| Compound | Symmetry | Case | Functional | Remark | Result |
|---|---|---|---|---|---|
| orthorhombic CO2 (carbon dioxide) | #60 | at 4.5 GPa | rVV10 | doubtful | direction-averaged hole mass m_h (harmonic mean) 2.142 m_0 |
| monoclinic Mg5MnS6 | #12 | - | PET-OMat-S (machine-learned potential) | without LO-TO splitting | top zone-centre optical mode 331 cm-1 |